Simulation summary

[r²SCAN] amorphous InGaZnO4 with a low mass density of 5.24 g cm⁻³, O atom (bonded to 2 In and 1 Zn; to 3 In without the defect; 2.59 Å from the defect) at an O vacancy holding one H (charge +1; as H on metal; the missing O was bonded to 1 In and 2 Zn; nearest metals In at 1.9 Å, Zn at 2.2 Å, Zn at 2.3 Å, Zn at 3.3 Å and In at 4.1 Å) (remark: not checked against measurements; a learned potential made the glass; includes a lasting rearrangement of the glass; without the cell's charged background, about 0.2 eV higher per unit of positive charge; with the core hole its sign may differ): initial-state O 1s core-level binding energy shift relative to the O average in the defect-free film = -0.13 eV, initial-state oxygen 1s core-electron binding energy minus that of the same atom without the defect = 0.25 eV
[r²SCAN] amorphous phase of In-Ga-Zn-O with 4:2:3 cation stoichiometry, O atom (bonded to 2 In, 1 Ga and 1 Zn; 2.78 Å from the defect) at interstitial H (charge -1; as a hydroxyl; nearest metals Zn at 2.5 Å, In at 2.7 Å, In at 2.7 Å, In at 2.9 Å and Ga at 3.1 Å) (remark: not checked against measurements; a learned potential made the glass; it may ionize in a larger cell; metals trap two of the electrons, and in HSE06 such forms are almost never as stable as charge +1; without the cell's charged background, about 0.2 eV higher per unit of positive charge; with the core hole its sign may differ): initial-state O 1s core-level binding energy shift relative to the O average in the defect-free film = 0.21 eV, initial-state oxygen 1s core-electron binding energy minus that of the same atom without the defect = -0.26 eV
[r²SCAN] In-Ga-O in the amorphous phase (In:Ga at. ratio 1:1), O atom (bonded to 2 In and 1 Ga; 2.74 Å from the defect) at interstitial H (charge -1; as a hydroxyl; nearest metals Ga at 2.3 Å, In at 2.5 Å, In at 2.7 Å, In at 2.7 Å and In at 2.9 Å) (remark: not checked against measurements; a learned potential made the glass; metals trap two of the electrons, and in HSE06 such forms are almost never as stable as charge +1; without the cell's charged background, about 0.2 eV higher per unit of positive charge; with the core hole its sign may differ): initial-state O 1s core-level binding energy shift relative to the O average in the defect-free film = 0.07 eV, initial-state oxygen 1s core-electron binding energy minus that of the same atom without the defect = -0.48 eV
[r²SCAN] amorphous phase of In-Ga-Zn-O with 3:1:1 cation stoichiometry, O atom (bonded to 2 In, 1 Ga and 1 Zn; to 2 In and 1 Zn without the defect; 1.64 Å from the defect) at an O vacancy holding one H (charge -1; as H on metal; the missing O was bonded to 2 In and 1 Zn; nearest metals Ga at 1.1 Å, Zn at 1.8 Å, Zn at 2.0 Å, In at 3.3 Å and Zn at 3.4 Å) (remark: not checked against measurements; a learned potential made the glass; it may ionize in a larger cell; metals trap two of the electrons, and in HSE06 such forms are almost never as stable as charge +1; without the cell's charged background, about 0.2 eV higher per unit of positive charge; with the core hole its sign may differ): initial-state O 1s core-level binding energy shift relative to the O average in the defect-free film = -0.07 eV, initial-state oxygen 1s core-electron binding energy minus that of the same atom without the defect = 0.24 eV